Calculated properties

According to DFT (r2SCAN), cubic CoIrZnGa (F-43m) has a formation energy of -0.23 eV per atom.

According to DFT (r2SCAN), orthorhombic Lu₂Zr₃Pt₃ (Cmcm) has a formation energy of -0.99 eV per atom.

According to DFT (r2SCAN), YPd2Al3 (P6/mmm) has a formation energy of -0.90 eV per atom.

According to DFT (r2SCAN), monoclinic Na₂GeS₃ (C2/m) has a formation energy of -0.85 eV per atom.

At the r²SCAN+rVV10 level, orthorhombic La₂Ni₂Cd (Cmmm) shows a formation energy of -0.33 eV per atom.

According to optB86b-vdW, ZrNbSe4 (P2/m) has a formation energy of -1.08 eV per atom.

At the DFT (r2SCAN) level, orthorhombic Ra₂Sc₂O₅ (Pbam) shows a formation energy of -3.33 eV per atom.

At the r²SCAN+rVV10 level, tetragonal Na₂PbZnO₄ (I-4) shows a formation energy of -1.44 eV per atom.

At the r²SCAN+rVV10 level, ullmannite-type PdSbS shows a formation energy of -0.46 eV per atom.

At the r²SCAN+rVV10 level, rhombohedral Ti₂CBr₂ (R-3m) shows a formation energy of -1.28 eV per atom.

At the DFT (r2SCAN) level, monoclinic NaGdS₂ (C2/m) shows a formation energy of -2.09 eV per atom.

At the DFT (r2SCAN) level, rhombohedral RbSmO₂ (R-3m) shows a formation energy of -2.86 eV per atom.